DFT results

[r²SCAN+rVV10] NO2 adsorbed on hydroxylated α-cristobalite SiO2(101) with 4.9 single Si–OH groups per nm², coverage 0.61 per nm², intact: d_min(H···O) for O-H···O hydrogen bonds donated by the surface = 2.07 Å, largest N-O bond length change upon adsorption = 0.007 Å